{"formula": "Na2HPO4", "sg": "P21/c", "experiment": "Na2HPO4 (P21/m): refractive index = 1.525 (at 589 nm, greatest principal value)", "xc": "r²SCAN shifted to the HSE06 gap", "refractive index at long wavelengths": 1.51, "electronic permittivity": 2.29, "refractive index at 589 nm": 1.52, "birefringence at long wavelengths": 0.050, "birefringence at 589 nm": 0.051, "Abbe number": 80}